r2SCAN+rVV10 run on parallel bilayer of CdI2-type ZnCl2 on H-MoTe2 in AbA CaB stacking, sites lettered from the bottom, anions in capitals, strained to a common lattice (remark: not checked against measurements) finished: relative energy vs. AbA BcA stacking = 9.07 meV per unit cell, interlayer spacing d (between the facing atomic planes) = 3.485 Å, dipole potential step (upper vacuum relative to lower vacuum) = 143.8 mV, rigid-layer breathing mode frequency = 28.8 cm-1, interlayer charge transfer (electrons moved from the lower to the upper layer) = -3.19 ×10¹² cm⁻²